Computed values

## ZrSnNa2Se2S2 in P2/m
M06-SX results
remark: doubtful: it includes the strain energy of another functional's geometry
mixing enthalpy with respect to P2/m Na2SnZrSe4 and P2/m Na2SnZrS4: 12.41 meV/atom